Computed values

scalar-relativistic r2SCAN run on isolated neutral Zr–Ta atom pair, most stable electronic state found within the spin-unrestricted approach (remark: spin-contaminated, so the true ground state's may differ) finished: net number of unpaired spins (1.8 Å apart) = 1, net number of unpaired spins (2 Å apart) = 1
transition-state theory with Eckart tunneling on ωB97M-V//ωB97X-D3(BJ) run on gas-phase abstraction Ni(acac)2 + H → Ni(CH3C(O)CHC(CH2)O)(acac) + H2, acac: acetylacetonate (remark: not checked against measurements; a ground state's spin is unsure) finished: log10 of the rate constant in cm³ molecule⁻¹ s⁻¹ (100 °C, high-pressure limit) = -14.9, log10 of the rate constant in cm³ molecule⁻¹ s⁻¹ (200 °C, high-pressure limit) = -14.1, log10 of the rate constant in cm³ molecule⁻¹ s⁻¹ (300 °C, high-pressure limit) = -13.6, log10 of the rate constant in cm³ molecule⁻¹ s⁻¹ (400 °C, high-pressure limit) = -13.1
RPBE//rev-vdW-DF2 run on Ti5Si3(0001) slab with Si/Ti termination and an OH adsorbate layer, 1.44 nm² of surface per periodic cell (remark: not checked against measurements; the surface itself rearranges; its magnetic state may differ from rev-vdW-DF2's) finished: mean formation energy per adsorbate (8.3 per nm², against H2O(g) and H2(g)) = -0.85 eV, mean formation energy per adsorbate (12.5 per nm², against H2O(g) and H2(g)) = -0.63 eV
r²SCAN run on alpha-Ti (space group P63/mmc), substitutional Mo dopant (remark: the same calculation in PBEsol missed its lab check) finished: lowest principal value of the elastic dipole (positive if it expands the crystal) = -5.2 eV, middle principal value of the elastic dipole (positive if it expands the crystal) = -2.1 eV, highest principal value of the elastic dipole (positive if it expands the crystal) = 2.4 eV
PBEsol ΔSCF on r2SCAN+rVV10 geometries run on InGaZnO4 (amorphous, bare surface), C atom (bonded to 2 H, C and Zn) of intact adsorbed ZnEt2, at a coverage of 0.86/nm² (remark: its lab check passed, but had no case like this; one small patch, and a learned potential made the glass; at best metastable, as a reacted form is lower) finished: core-level C 1s binding energy (from the vacuum level of the adsorbate-free surface, calibrated to one measured line) = 289.38 eV
LAK on r2SCAN geometries run on a-InGaZnO (In:Ga:Zn = 2:1:1), Ga atom (bonded to 5 O; to 4 O without the defect; 2.57 Å from the defect) at interstitial H (charge -1; as a hydroxyl; nearest metals In at 2.5 Å, Zn at 2.6 Å, Ga at 2.6 Å, In at 2.6 Å and In at 3.0 Å) (remark: such values missed their lab check; a learned potential made the glass; it may ionize in a larger cell; metals trap two of the electrons, and in HSE06 such forms are almost never as stable as charge +1; includes a lasting rearrangement of the glass) finished: quadrupole coupling C_Q of ⁷¹Ga = 16.3 MHz
rev-vdW-DF2//r2SCAN+rVV10 run on bare TiN(100), MoOCl4 adsorbed on a full inhibitor layer of butanal (bound by butanal → C4H7O* + ½ H2; 5.6 per nm²), 1.78 nm² cell (remark: not checked against measurements; the adsorbed precursor is ionized, so this holds only at about one per cell) finished: molecular adsorption energy (negative if bound) = -1.38 eV
r²SCAN run on diamond cubic Si (space group Fd-3m), As interstitial, most stable configuration on the diffusion path (remark: this method missed its lab check) finished: relaxation volume (charge -1, Fermi level at the valence band top) = 18.3 Å³, relaxation volume (charge -1, Fermi level at the conduction band bottom) = 21.1 Å³
HSE run on CdI2-type HfS2, Cl interstitial, Δμi = 0 for all elements, relative to the elemental phases (remark: a lower state may be missing; not checked against measurements) finished: formation energy with Fermi level at valence band top (charge -1) = 2.78 eV
ωB97M-V//ωB97X-D3(BJ) run on gaseous Al(NEtMe)2, name: bis(ethylmethylamido)aluminium finished: Al 3s share of the extra electron's orbital in the relaxed anion = 41 %, Al 3p share of the extra electron's orbital in the relaxed anion = 34 %, N 2p share of the extra electron's orbital in the relaxed anion = 10 %, share of the extra electron's orbital in the relaxed anion that lies outside the free atoms' occupied shells = 5 %, root-mean-square radius of the extra electron's orbital in the relaxed anion = 2.1 Å
HSE06 on r2SCAN geometries run on a-InGaZnO (In:Ga:Zn = 1:3:2), O atom (bonded to 2 Ga and 1 Zn; 2.62 Å from the defect) at an O vacancy (charge 0; the missing O was bonded to 1 In, 1 Ga and 2 Zn; nearest metals Ga at 1.4 Å, Zn at 1.4 Å, In at 2.5 Å, Zn at 2.7 Å and Zn at 3.4 Å) (remark: such values missed their lab check; a learned potential made the glass) finished: quadrupole coupling C_Q of ¹⁷O = 4.42 MHz
r²SCAN run on amorphous In-Ga-Zn oxide (In:Ga:Zn = 3:1:2), Zn atom (bonded to 4 O; 3.55 Å from the defect) at an O vacancy (charge 0; the missing O was bonded to 2 In and 1 Ga; nearest metals In at 1.5 Å, In at 1.6 Å, Ga at 2.9 Å, Ga at 3.1 Å and In at 3.4 Å) (remark: such values missed their lab check; a learned potential made the glass; it may ionize in a larger cell; includes a lasting rearrangement of the glass; the sign means little, as η is near 1) finished: quadrupole coupling C_Q of ⁶⁷Zn = -16.5 MHz, field-gradient asymmetry η = 1
r2SCAN + T-matrix run on wurtzite AlN (space group P63mc), Au on Al's site, charge +1, 3 unpaired electrons (remark: not checked against measurements; the defect's scattering is probably a little low; a weak resonance can come from the cell's size; leaves out scattering by the defect's spin or reorientation) finished: resonant phonon-scattering frequency = 2.3 THz
r2SCAN on r2SCAN+rVV10 geometries run on p(2×1)-O/Mo(110) (0.5 ML, threefold hollow), C atom (in C8H24N4Ta; bonded to 3 H and N; one of 8 alike) of reacted Ta(NMe2)5 (split into C8H24N4Ta (on Mo and O) and C2H6N (on Mo)), at a coverage of 0.89/nm² (remark: other products may be lower) finished: Bader charge of C (ground state) = 0.23 e, Bader charge of C (with the core hole, counting its charge) = -0.84 e, adsorbate's gain of Bader electrons with the core hole (which overstates the charge transfer) = 0.48, range of the initial-state C 1s shifts over the like atoms (highest less lowest) = 0.50 eV
r²SCAN run on Mo3Si (space group Pm-3n), substitutional Cu impurity at the Mo site finished: relaxation volume (216-site supercell) = -1.8 Å³, distance from the defect atom to the nearest Mo atom = 2.46 Å, Bader charge of the Cu defect atom = -0.06 e
r²SCAN run on polar orthorhombic (Pca21) Hf0.5Zr0.5O2, (011) film, biaxial strain ε = -2%, one quasi-random cation arrangement in a Hf16Zr16O64 cell (remark: not checked against measurements) finished: calculated band gap = 4.56 eV
r2SCAN-D4//ωB97X-D3(BJ) run on gas-phase dissociative ionization e⁻ + V(O)Me2 → VMe2⁺ (rearranged) + O + 2 e⁻ (remark: not checked against measurements) finished: thermochemical threshold energy at 0 K = 13.56 eV
PBE0-D3(BJ)//ωB97X-D3(BJ) run on the gas-phase dissociative ionization e⁻ + AlMeCl → AlCl⁺ + CH3 + 2 e⁻ (remark: not checked against measurements) finished: thermochemical threshold energy at 0 K = 10.70 eV
r2SCAN with HSE06 band edges run on ordered Hf0.5Zr0.5O2 (space group Cmmm), substitutional S impurity at the O site, Wyckoff 4j, CN = 2 (Hf) + 1 (Zr), ⟨d⟩ = 2.10 Å (remark: an unsure finite-size correction; the host's gap may be too narrow) finished: transition level above valence band (+6/+4) = 1.73 eV, transition level below conduction band (+6/+4) = 3.57 eV
transition-state theory on ωB97M-V//r2SCAN+rVV10 run on amorphous SiO2 with 4.1 OH per nm², reaction [CHO2]* + Mo(CO)6 → [CHO2]Mo(CO)5* + CO at a full inhibitor layer of HCOOH (bound by HCOOH + OH* → CHO2* + H2O; 4.1 per nm²), 1.45 nm² cell, gas at 10 Pa (remark: not checked against measurements; one patch of a glass that a learned potential made; the slab has a lower form; with estimated vibrations) finished: Arrhenius activation energy of desorption of the gaseous product (250 °C) = 0.11 eV, log10 of the rate constant of desorption of the gaseous product in s⁻¹ (250 °C) = 12.4
B2GP-PLYP-D3(BJ)//ωB97X-D3(BJ) run on dissociative electron attachment to gas-phase TeOCl2 yielding Cl⁻ and TeOCl (remark: not checked against measurements) finished: thermochemical threshold energy at 0 K = -0.89 eV
RPBE run on cluster of 5 Ni atoms on W(110), most stable cluster geometry obtained, surface reaction not included (remark: the same calculation in r2SCAN+rVV10 missed its lab check) finished: binding energy per atom against isolated adatoms (positive if bound) = 0.17 eV, energy to detach one atom as an isolated adatom = 0.23 eV, energy per atom relative to the bulk metal = -0.35 eV, binding energy per atom against free atoms (positive if bound) = 4.48 eV, energy to split into adsorbed clusters of 3 and 2 atoms = 0.30 eV
detailed balance with unit sticking on optB88-vdW//rev-vdW-DF2 run on surface-bound Si2H6 on (210)-oriented HfSi (silicon termination, axial lengths b < c < a) (remark: the same calculation in rev-vdW-DF2 missed its lab check on binding energies) finished: log10 of the desorption rate constant in s⁻¹ (200 °C) = 0.7, log10 of the desorption rate constant in s⁻¹ (300 °C) = 3.6, log10 of the desorption rate constant in s⁻¹ (400 °C) = 5.7
PBE0-D3(BJ)//ωB97X-D3(BJ) run on gaseous RhS2⁻, singlet, anion of: rhodium disulfide (remark: a ground state's spin is unsure; lacks the spin-orbit correction) finished: electronic energy of the triplet relative to the singlet = 0.03 eV, electronic energy of the quintet relative to the singlet = 0.43 eV
ωB97M-V//ωB97X-D3(BJ) run on In(OH)2⁻ + OH channel of dissociative attachment to In(OH)3 in the gas phase (remark: not checked against measurements) finished: thermochemical threshold energy at 0 K = 1.12 eV
transition-state theory on HSE06-D3(BJ)//r2SCAN+rVV10 (no better than guessing on published processes) run on Cu2O(100) with 5.6 bridging OH per nm² (a model of copper's native oxide) versus amorphous SiO2 with 4.1 OH per nm², initial uptake of pentakis(dimethylamido)tantalum with no inhibitor, precursor at 10 Pa (remark: r2SCAN+rVV10 missed its lab check on sticking probabilities; first steps on ideal surfaces, not a film's selectivity; one patch of a glass that a learned potential made; the slab has a lower form; this approach missed its lab check on selectivity) finished: log10 of the uptake rate on oxidised Cu over that on SiO2 (150 °C) = 0.0, log10 of the uptake rate on oxidised Cu over that on SiO2 (250 °C) = 0.0, log10 of the uptake rate on oxidised Cu over that on SiO2 (350 °C) = -0.4
ωB97M-V//ωB97X-D3(BJ) run on the gas-phase dissociative electron attachment e⁻ + TaCl3(OEt) → TaCl3 + OEt⁻ (remark: not checked against measurements; a ground state's spin is unsure; spin-contaminated) finished: thermochemical threshold energy at 0 K = 2.87 eV
r2SCAN-D4//ωB97X-D3(BJ) run on the gas-phase dissociative electron attachment e⁻ + MgCpH → MgH⁻ + Cp (remark: not checked against measurements) finished: thermochemical threshold energy at 0 K = 2.79 eV
RPBE run on interstitial O at the coincidence interface of tetragonal MoSi2(110) with bcc Ta(110), area per solute 1.06 nm², surface cell ratio 3:7, relative rotation 24.7°, residual Ta strain 1.4% / -3.1% (remark: not checked against measurements; an idealized interface, with no sites tried inside the Ta) finished: segregation energy from an interstitial site in bulk MoSi2 (negative if bound) (most stable site) = -4.56 eV
HSE06-D3(BJ)//r2SCAN+rVV10 run on clean GaAs(001)-β2(2×4), reaction H2S(g) → SH* + H* (dissociative adsorption) at the two atoms of one dimer (bare As and bare As), the dimer is a top one, 2.55 nm² cell (remark: not checked against measurements) finished: reaction energy (from the separated reactants to the product) = 0.23 eV
r2SCAN + transition-state theory with a kT/h prefactor run on near-interfacial V_O in an amorphous HfO2/InGaZnO4 bilayer, both layers amorphous, 2.0 Å into the amorphous InGaZnO4 from interface 2, total charge 0, reaction: the O vacancy + H2 → 2 H on its cations (remark: one path at one site in one model; not checked against measurements) finished: log10 of the zero-point-corrected forward rate per second (at 125 °C) = 4.2, log10 of the zero-point-corrected forward rate per second (at 400 °C) = 8.0, log10 of the zero-point-corrected reverse rate per second (at 125 °C) = -0.4, log10 of the zero-point-corrected reverse rate per second (at 400 °C) = 5.3
rev-vdW-DF2//r2SCAN+rVV10 run on Ge(001)-(2×1):H at an in-plane strain of −3.0%, reaction H* + H* → H2(g) (recombinative desorption) at the two atoms of one dimer (Ge-H and Ge-H), cell cross-section 2.41 nm² parallel to the surface (remark: not checked against measurements) finished: reaction energy (to the separated products) = 0.94 eV, reaction energy (to the adsorbed products, before desorption) = 0.88 eV, desorption energy of the gaseous product = 0.06 eV